Calculated properties

Formula; Space group; Method; Result
UK₂O₃S; Immm, No. 71; r²SCAN; "b-axis hole effective mass 2.1 m0; hole effective mass along [100] 8.3 m0; hole mass parallel to the c-axis 43 m0"
NdPrH₂I₄; P6̄m2, No. 187; r2SCAN+rVV10; "basal-plane hole effective mass 1.3 m0; hole mass parallel to the c-axis 0.99 m0"
Pa₂MgS₅; Pbam, No. 55; r²SCAN; "b-axis hole effective mass 0.95 m0; hole mass parallel to the c-axis 2.5 m0; hole effective mass along [100] 3.9 m0"
IrSbS; P2₁/c, No. 14; r²SCAN; "hole effective mass mh* at 4° from the (100) normal 0.33 m0; hole mass 4° off the c-axis 0.42 m0; b-axis hole effective mass 0.84 m0"
Tm₃HoTl₄S₈; R3̄m, No. 166; r2SCAN+rVV10; "basal-plane hole effective mass 0.65 m0; hole mass parallel to the c-axis 0.19 m0"
BiMg2SbO6; R3; r²SCAN; "basal-plane hole effective mass 3.5 m0; hole mass parallel to the c-axis 2.3 m0"
C₅H₆O₇U; P2₁, No. 4; r2SCAN+rVV10; "b-axis hole effective mass 10 m0; effective hole mass 16° away from the [101] direction 14 m0; mh* along [101̄] 32 m0"
HgAg₂GeTe₄; I4̄, No. 82; r2SCAN+rVV10; "basal-plane hole effective mass 0.53 m0; hole mass parallel to the c-axis 0.48 m0"